First-principles data

orthorhombic La3ScSe6 (space group Pnnm, No. 58) was studied in r2SCAN+rVV10, where its me* equals 0.50 m0.
Within r2SCAN+rVV10 shifted to the HSE06 gap, monoclinic RbNaZnS2 (space group C2/c, No. 15) is found to have an energy at which direct absorption first reaches 1 per micrometre of 3.57 eV, a calculated optical absorption onset relative to Eg of 0.06 eV, an energy at which direct absorption first reaches 10 per micrometre of 4.65 eV, a 589 nm absorption coefficient due to k-conserving transitions of 0.00 per μm and a theoretical maximum power conversion efficiency of a 0.5 μm thick solar cell from direct absorption of 1.0 %.
Within r2SCAN, orthorhombic BaIn2Ge (space group Cmcm, No. 63) is found to have a Re(ε) at 633 nm of 2.1 and an absorptive part ε2 of the complex permittivity for 633 nm light of 25.
orthorhombic FrHgPo (space group Immm, No. 71) was studied in r2SCAN+rVV10 shifted to the HSE06 gap, where its zero-frequency electronic refractive index equals 3.94, its electronic dielectric constant equals 15.6, its refractive index at 589 nm equals 2.78, its Δn(λ → ∞) equals 3.177, its birefringence at 589 nm equals 0.755 and its energy at which direct absorption first reaches 1 per micrometre equals 0.37 eV.
Within r2SCAN+U, monoclinic Na2PbUCl8 (space group P2/m, No. 10) is found to have an electric field gradient (EFG) Vzz at sodium nuclei of 0.69 ×10²¹ V/m², a sodium electric field gradient (EFG) asymmetry parameter of 0.43, a magnitude of the Na quadrupole coupling constant of 1.74 MHz, a highest Na NQR frequency of 0.897 MHz, an electric field gradient (EFG) Vzz at lead nuclei of -36.9 ×10²¹ V/m² and a lead electric field gradient (EFG) asymmetry parameter of 0.28.
Within r2SCAN+U, orthorhombic RaLa3Ni2O8 (space group Amm2, No. 38) is found to have an E_f of -2.8 eV per atom.
Within r2SCAN, orthorhombic CaHfZr2N4 (space group Imma, No. 74) is found to have a calculated Eg^SOC of 0.00 eV.
Within r2SCAN + SOC, cubic LiTiCoSi (space group F-43m, No. 216) is found to have a VB spin splitting of 0.00 meV and a SOC-induced conduction-band spin splitting of 0.00 meV.
monoclinic EuBiO2(NO3) (space group Cm, No. 8) was studied in HSE06, where its calculated min. direct gap equals 0.40 eV.
LaPtGa2Al4 (space group P4/mmm) was studied in r2SCAN, where its abs. cross section per particle volume (small sphere in water, 400–700 nm) equals 13 μm²/μm³ and its abs. cross section per particle volume (small sphere in water, 700–1350 nm) equals 5.3 μm²/μm³.
Within r2SCAN, orthorhombic Yb8Si11 (space group Imm2, No. 44) is found to have an average Bader charge of Yb of 1.33 e and an average Bader charge of Si of -0.97 e.
Within r2SCAN+U+rVV10, trigonal CsMgCrCl6 (space group P312, No. 149) is found to have an average Bader charge of Cs of 0.90 e, an average Bader charge of Mg of 1.74 e, an average Bader charge of Cr of 1.68 e and an average Bader charge of Cl of -0.72 e.